Calculations on Sn4S6TeSe (R3m) with r²SCAN+rVV10 (remark: doubtful: it includes the strain energy of another functional's geometry) yield an energy of mixing from Sn2S3Se and Sn2S3Te in the R-3m structure of 4.257 meV/atom.